Computed values

PbTiO₃ (lead titanium oxide) (Cc)
functional: r²SCAN
hole mass (normal to the ab plane): 1.4 m_e
hole mass (along b): 1.9 m_e
hole mass (along a): 36 m_e

K3TlAc2O6 (C2/m)
functional: r²SCAN
hole mass (along b): 2.9 m_e
hole mass (at 2° from a): 3.0 m_e
hole mass (at 2° from the normal to the ab plane): 12 m_e